Q: What does DFT-r2SCAN give for TiNi5Pt5ZnAl8 (I-4)?
A: The formation energy is -0.79 eV/atom.